Computed values

In2CeCs2As4 (space group C2/m, no. 12); r2SCAN+rVV10; VB1–VB2 splitting: 0.03 eV